[r²SCAN] CrB-type ScSi (space group Cmcm): atomization energy per atom = 5.22 eV atom⁻¹
[r²SCAN+rVV10] MnP-type PtGe (space group Pnma): atomization energy per atom = 5.57 eV atom⁻¹
[r²SCAN] rock salt RbBr: atomization energy per atom = 3.03 eV atom⁻¹; vs lab value: cohesive energy = 3.05 eV per atom
[r²SCAN+rVV10] willemite-type Zn₂GeO₄: atomization energy per atom = 4.46 eV atom⁻¹
[RPA] magnesium antimonide Mg₃Sb₂ (space group P3̄m1), r2SCAN+rVV10 optimized structure: atomization energy per atom = 2.45 eV atom⁻¹
[r²SCAN+rVV10] HfRh₃ intermetallic (space group Pm3̄m): atomization energy per atom = 6.82 eV atom⁻¹
[r²SCAN+rVV10] diamond cubic Si (space group Fd-3m): atomization energy per atom = 4.82 eV atom⁻¹; vs lab value: cohesive energy = 4.66 eV per atom (diamond, 0 K)
[r²SCAN] CoTiO3 (space group R-3): atomization energy per atom = 6.05 eV atom⁻¹
[r²SCAN] xenotime-type ScPO₄: atomization energy per atom = 6.29 eV atom⁻¹
[r²SCAN] wurtz-stannite AgCd₂GaS₄: atomization energy per atom = 3.18 eV atom⁻¹
[r²SCAN+rVV10] 1T-SnS₂: atomization energy per atom = 3.73 eV atom⁻¹; vs lab value: cohesive energy = 3.49 eV per atom (heats of formation)
[r²SCAN] A15 Nb3Pb (space group Pm-3n): atomization energy per atom = 5.50 eV atom⁻¹
[r²SCAN] CsLiSO₄ (space group Pnma): atomization energy per atom = 4.43 eV atom⁻¹
[r²SCAN] V₂CAs MAX phase: atomization energy per atom = 5.56 eV atom⁻¹
[RPA] ScAg₂ intermetallic (space group I4/mmm), geometry optimized with r2SCAN: atomization energy per atom = 3.43 eV atom⁻¹
[r²SCAN+rVV10] LaOBr (space group P4/nmm): atomization energy per atom = 6.19 eV atom⁻¹